Calculated properties

1. CuNiRhTa(100) (I-4m2, No. 119), slab thickness = 7.6 Å: rMS-RPBEl (remark: doubtful: it includes the strain energy of another functional's geometry) E_surf 2.63 J m⁻²
2. GeNb6Pt (Pm-3, No. 200): DFT (r2SCAN) mean density of states in a window of roughly ±0.4 eV centred on EF 1.166 states/eV per atom
3. Au3Ga2Pd3(10-10) (P-62m, No. 189), slab thickness = 6.1 Å: DFT (PBEsol) E_surf 1.34 J m⁻²
4. FeGe2NaO6 (C2/c, No. 15): DFT (LDA) (remark: not the ground state) largest local magnetic moment (spin contribution) 4.143 μ_B [lab value: ordered moment 2.55 μB (monoclinic pyroxene, for Fe, 1.6 K, incommensurate helical model, not yet saturated, neutron powder diffraction)]
5. CoSc6Te2 (P-62m, No. 189), neutral native Co interstitial, 27 atoms/cell: DFT (r2SCAN) mean density of states in a window of roughly ±0.4 eV centred on EF 0.806 states/eV per atom
6. HfRh2Y2 (P4/mbm, No. 127), neutral Hf monovacancy, 30 atoms/cell: mBEEF mean density of states in a window of roughly ±0.4 eV centred on EF 0.697 states/eV per atom
7. GaAs (P42/mnm), (100) surface, 10.4 Å film: r2SCAN+D3(BJ) IP 5.26 eV [lab value: GaAs (F-43m): ionisation energy 5.34 eV (single crystal, (100) face, c(4x4) reconstruction)]
8. BeO6V2 (C2, No. 5), neutral native Be interstitial, 36 atoms/cell: PBE0 theoretical largest energy gap near the Fermi level 3.276 eV, theoretical gap between the highest occupied and lowest unoccupied levels 3.276 eV, cell spin magnetic moment 2 μ_B
9. Sc4SnSbTe2 (P2/m), Br substituting for Te (site 1 of 2), 25% Br: SCAN mean density of states in a window of roughly ±0.4 eV centred on EF 0.452 states/eV per atom
10. tungsten ditelluride, Bi substituting for Te in a sheet, 1-in-24 replacement: DFT (LDA) vacuum work function 5.06 eV
11. CaGe4In2Ir4 (I-42m, No. 121): hybrid DFT (HSE06) theoretical band-gap energy 0.33 eV
12. ordered ZnSe0.25Te0.75 (P3m1, No. 156), neutral native Zn interstitial, 32 atoms/cell: LC-ωPBE theoretical largest energy gap near the Fermi level 4.138 eV, theoretical gap between the highest occupied and lowest unoccupied levels 4.138 eV, cell spin magnetic moment 0.000 μ_B, largest local magnetic moment (spin contribution) 0.000 μ_B
13. Sr3Pt4Ge2 (C2/m): r2SCAN+D3(BJ) enthalpy of formation -0.89 eV per atom
14. MgLaPd2Al (P4/nmm): hybrid DFT (HSE06) theoretical band-gap energy 0.00 eV
15. BaSi2-type strontium digermanide: hybrid DFT (HSE06) theoretical largest energy gap near the Fermi level 0.648 eV, theoretical gap between the highest occupied and lowest unoccupied levels 0.648 eV
16. ScCu9In2 (C2/m), neutral In vacancy, 36-atom cell: HSE12s mean density of states in a window of roughly ±0.4 eV centred on EF 0.363 states/eV per atom